Calculated properties

Calculations on Al(CH3)2(a) → Al(CH3)(a) + CH3(a), IrAl(110), Al/Ir termination with optB88-vdW//rev-vdW-DF2 (remark: this method puts whole depositions too far uphill) yield a reaction energy for separately adsorbed reactants and products of -0.41 eV. With RPBE//rev-vdW-DF2, we obtain for the reaction dmbd* → CH3C(CH2)C(CH2)CH2* + H* on Ru(10-15) (dmbd: 2,3-dimethylbutadiene) (remark: not checked against measurements) a reaction energy for separately adsorbed reactants and products of 0.02 eV. With HSE06-D3(BJ)//r²SCAN+rVV10, we obtain for the reaction butanal → butanal* (bound by its C and its O) on amorphous HfO2 surface with an OH density of 6.7 nm⁻² (simulation cell cross-section 1.19 nm²) (remark: not checked against measurements; one patch of a glass that a learned potential made) a reaction energy to the adsorbed products, relative to the separated reactants of -0.95 eV. Calculations on bond scission in SiH2Br2* yielding SiH2Br* + Br* on hexagonal MoSi2(10-11) terminated by Si atoms with RPBE//rev-vdW-DF2 (remark: not checked against measurements; the surface itself rearranges) yield a reaction energy for separately adsorbed reactants and products of -0.49 eV.